Computed values

- gas-phase dipolar dissociation e⁻ + GeCl4(NH3) → GeCl4⁻ + NH3⁺ + e⁻: PBE0-D3(BJ)//ωB97X-D3(BJ) (remark: not checked against measurements) minimum energy thermochemically required for the reaction at 0 K 8.20 eV
- gas-phase DEA reaction POI + e⁻ → PO + I⁻: CCSD(T)//ωB97X-D3(BJ) (remark: not checked against measurements) minimum energy thermochemically required for the reaction at 0 K -0.69 eV
- electron-induced cleavage of a free Hf(SiCl3)Cl3 molecule into neutral HfCl3, the SiCl3⁺ fragment ion and 2 outgoing electrons: ωB97M-V//ωB97X-D3(BJ) (remark: not checked against measurements) minimum energy thermochemically required for the reaction at 0 K 10.56 eV
- gas-phase ion-pair formation e⁻ + NHMe → NMe⁺ (rearranged) + H⁻ + e⁻, parent molecule: methylaminyl radical: CCSD(T)//ωB97X-D3(BJ) (remark: not checked against measurements) minimum energy thermochemically required for the reaction at 0 K 10.46 eV
- PdF2⁻ + F dissociation channel of electron attachment to an isolated PdF3 molecule: CCSD(T)//ωB97X-D3(BJ) (remark: not checked against measurements) minimum energy thermochemically required for the reaction at 0 K -1.63 eV
- gas-phase dissociative ionization e⁻ + GaMe3(C2H4) → GaMe2(C2H4)⁺ + CH3 + 2 e⁻: CCSD(T)//ωB97X-D3(BJ) (remark: not checked against measurements) minimum energy thermochemically required for the reaction at 0 K 8.70 eV
- gas-phase dipolar dissociation e⁻ + ZnCl2(AsH3) → ZnCl2⁻ + AsH3⁺ + e⁻: r2SCAN-D4//ωB97X-D3(BJ) (remark: not checked against measurements) minimum energy thermochemically required for the reaction at 0 K 8.85 eV
- gas-phase ion-pair formation e⁻ + ZnEt2(OH2) → ZnEt(OH2)⁺ + C2H5⁻ + e⁻: B2GP-PLYP-D3(BJ)//ωB97X-D3(BJ) (remark: not checked against measurements) minimum energy thermochemically required for the reaction at 0 K 8.59 eV
- gas-phase ion-pair formation e⁻ + (SiMe2OMe)2O → CH3Si(O)(CH3)OCH3⁻ + SiMe2(OMe)⁺ + e⁻, parent molecule: 1,3-dimethoxytetramethyldisiloxane: PBE0-D3(BJ)//ωB97X-D3(BJ) (remark: not checked against measurements) minimum energy thermochemically required for the reaction at 0 K 8.88 eV
- the gas-phase dissociative electron attachment e⁻ + Hf(NCO)3 → Hf(NCO)2 + NCO⁻: PBE0-D3(BJ)//ωB97X-D3(BJ) (remark: not checked against measurements) minimum energy thermochemically required for the reaction at 0 K 1.98 eV
- gas-phase ion-pair dissociation e⁻ + SnH2Cl → SnHCl⁺ (rearranged) + H⁻ + e⁻: CCSD(T)//ωB97X-D3(BJ) (remark: not checked against measurements) minimum energy thermochemically required for the reaction at 0 K 9.39 eV
- gas-phase electron-impact dissociative ionization Sb(SiH3) + e⁻ → Sb⁺ + SiH3 + 2e⁻: CCSD(T)//ωB97X-D3(BJ) (remark: not checked against measurements; an atom's spin-orbit lowering may be too small) minimum energy thermochemically required for the reaction at 0 K 10.77 eV
- HfCl2⁻ + F dissociation channel of electron attachment to an isolated HfFCl2 molecule: PBE0-D3(BJ)//ωB97X-D3(BJ) (remark: not checked against measurements) minimum energy thermochemically required for the reaction at 0 K 5.48 eV
- gas-phase dissociative ionization e⁻ + Ru(allyl)(cod) → Ru(allyl)⁺ + cod + 2 e⁻, cod: 1,5-cyclooctadiene: B2GP-PLYP-D3(BJ)//ωB97X-D3(BJ) (remark: not checked against measurements) minimum energy thermochemically required for the reaction at 0 K 9.95 eV
- gas-phase ion-pair formation e⁻ + GaMePh → GaMe⁺ + Ph⁻ + e⁻: ωB97M-V//ωB97X-D3(BJ) (remark: not checked against measurements) minimum energy thermochemically required for the reaction at 0 K 8.51 eV
- gas-phase dissociative electron attachment e⁻ + Me2C=CH2 → CH3CCH2 + CH3⁻, parent molecule: isobutene: PBE0-D3(BJ)//ωB97X-D3(BJ) (remark: not checked against measurements) minimum energy thermochemically required for the reaction at 0 K 4.17 eV
- gas-phase ion-pair formation e⁻ + Zn(CH2tBu)Cl → ZnCl⁻ + CH2tBu⁺ (rearranged) + e⁻: B2GP-PLYP-D3(BJ)//ωB97X-D3(BJ) (remark: not checked against measurements) minimum energy thermochemically required for the reaction at 0 K 7.42 eV
- dissociative ionization of gas-phase CCl2 by electron impact to give CCl⁺ + Cl + 2e⁻: ωB97M-V//ωB97X-D3(BJ) minimum energy thermochemically required for the reaction at 0 K 12.14 eV
- dissociative electron ionization of gaseous Mg(OAc) to rearranged OAc⁺ + Mg + 2e⁻: r2SCAN-D4//ωB97X-D3(BJ) (remark: not checked against measurements) minimum energy thermochemically required for the reaction at 0 K 11.59 eV
- electron-impact ion-pair formation from gas-phase ReOBr giving ReO⁺ and Br⁻: ωB97M-V//ωB97X-D3(BJ) (remark: not checked against measurements; a ground state's spin is unsure) minimum energy thermochemically required for the reaction at 0 K 9.39 eV
- gas-phase DEA reaction AlCl2(NH3) + e⁻ → AlCl(NH3) + Cl⁻: CCSD(T)//ωB97X-D3(BJ) (remark: not checked against measurements) minimum energy thermochemically required for the reaction at 0 K 0.18 eV
- the gas-phase dissociative ionization e⁻ + AlF(NH2) → AlF⁺ + NH2 + 2 e⁻: B2GP-PLYP-D3(BJ)//ωB97X-D3(BJ) (remark: not checked against measurements) minimum energy thermochemically required for the reaction at 0 K 11.94 eV
- the gas-phase dissociative ionization e⁻ + HfEt(NMe2) → Hf(NMe2)⁺ + C2H5 + 2 e⁻: CCSD(T)//ωB97X-D3(BJ) (remark: not checked against measurements; the spin-orbit correction may lower a closed shell slightly too much; spin-contaminated) minimum energy thermochemically required for the reaction at 0 K 8.78 eV
- gas-phase ion-pair formation e⁻ + Sb(vinyl) → Sb⁻ + C2H3⁺ + e⁻: r2SCAN-D4//ωB97X-D3(BJ) (remark: not checked against measurements) minimum energy thermochemically required for the reaction at 0 K 10.08 eV
- appearance of I⁺ from gaseous CCl3I under electron impact (co-products: CCl3 + 2 e⁻): r2SCAN-D4//ωB97X-D3(BJ) minimum energy thermochemically required for the reaction at 0 K 11.79 eV
- gas-phase ion-pair formation e⁻ + GeMe3(OSiMe3) → GeMe2(OSiMe3)⁺ + CH3⁻ + e⁻: B2GP-PLYP-D3(BJ)//ωB97X-D3(BJ) (remark: not checked against measurements) minimum energy thermochemically required for the reaction at 0 K 9.59 eV
- gas-phase dissociative electron attachment e⁻ + SiMe2(OtBu) → SiMe(OtBu)⁻ + CH3: ωB97M-V//ωB97X-D3(BJ) (remark: not checked against measurements) minimum energy thermochemically required for the reaction at 0 K 2.13 eV
- gas-phase dissociative electron attachment e⁻ + BMe(NMe2)2 → B(NMe2)2 + CH3⁻: PBE0-D3(BJ)//ωB97X-D3(BJ) (remark: not checked against measurements) minimum energy thermochemically required for the reaction at 0 K 4.20 eV
- gas-phase dissociative electron attachment e⁻ + c-C6H12 → C6H11⁻ (SMILES [CH]1CCCCC1) + H, parent molecule: cyclohexane: B2GP-PLYP-D3(BJ)//ωB97X-D3(BJ) (remark: not checked against measurements) minimum energy thermochemically required for the reaction at 0 K 4.17 eV
- gas-phase dissociative ionization e⁻ + BCl(OEt) → BCl⁺ + OEt + 2 e⁻: B2GP-PLYP-D3(BJ)//ωB97X-D3(BJ) (remark: not checked against measurements; a structure keeps a stray imaginary mode) minimum energy thermochemically required for the reaction at 0 K 13.99 eV
- gas-phase ion-pair formation e⁻ + MoCl2(PMe3)2 → MoCl(PMe3)2⁺ + Cl⁻ + e⁻: B2GP-PLYP-D3(BJ)//ωB97X-D3(BJ) (remark: not checked against measurements; a ground state's spin is unsure) minimum energy thermochemically required for the reaction at 0 K 6.25 eV
- the gas-phase ion-pair formation e⁻ + ReOF → ReO⁺ + F⁻ + e⁻: ωB97M-V//ωB97X-D3(BJ) (remark: not checked against measurements; a ground state's spin is unsure) minimum energy thermochemically required for the reaction at 0 K 11.17 eV